Calculated properties

Zr6PtAg (space group Pm-3) was studied in DFT (PBEsol), where its density of states within about 0.2 eV of the Fermi level equals 1.180 states/eV per atom.
Within DFT (r2SCAN), ordered Y2P0.5As0.5Bi (space group #10) is found to have a density of 6.662 g/cm³, a mean distance to the nearest neighbour of 2.958 Å, a lattice constant a of 7.328 Å, a lattice constant b of 4.234 Å, a lattice constant c of 7.477 Å and a β of the conventional cell of 109.1 °.
Within BEEF-vdW, Fr2Ag3Au3S4 (space group #2) (remark: doubtful: the cell and its end members may not have kept one structure) is found to have an energy of mixing from FrAg3S2 and FrAu3S2 in the P-3m1 structure of -8.580 meV/atom.
Within DFT (PBEsol), WNi2Pd2 (space group #8) is found to have a density of states within about 0.4 eV of the Fermi level of 0.887 states/eV per atom, a shear modulus (Hill average) of 92.85 GPa, a Young's modulus (Hill average) of 247.8 GPa, a highest zone-centre vibration of the computed cell of 244.9 cm⁻¹, an energy of mixing from WPd4 and WNi4 in the I4/m structure of 51.49 meV/atom and a Poisson's ratio (Hill average) of 0.334.
Within DFT (r2SCAN), Sn2PbSi (space group I-42d) (+2% uniaxial strain along [110]) (remark: without LO-TO splitting) is found to have a highest zone-center phonon of 318 cm⁻¹.
Within PET-MAD-S 1.6 (machine-learned potential), HfAl5 (space group Cmmm) is found to have a volume of 16.7 Å³ per atom.
TiTa2Nb3 (space group P4/mmm) was studied in DFT (PBEsol), where its density of states within about 0.2 eV of the Fermi level equals 1.628 states/eV per atom.
magnesium selenide (MgSe) (space group #136) (+0.8% biaxial strain in the (100) plane) was studied in DFT (PBEsol) (remark: without LO-TO splitting), where its highest zone-center phonon equals 307 cm⁻¹.
Within PET-MAD-S 1.6 (machine-learned potential), HfTi2C2 (space group #166) is found to have a formation energy of -0.91 eV per atom.
As measured, CuGaSe2 (I-42d) has a band gap of 1.7 eV (chalcopyrite). Within DFT (r2SCAN), chalcopyrite CGSe is found to have a computed band gap of 0.56 eV.
Ag2InSnSb2 (space group R3m) was studied in DFT (r2SCAN), where its lowest optical phonon at the zone centre (negative if imaginary) equals 33.26 cm⁻¹.
Within DFT (PBEsol), Zn2AsBr (space group I-42d) (on the lattice of Zn2PBr) (remark: without LO-TO splitting) is found to have a highest zone-center phonon of 311 cm⁻¹.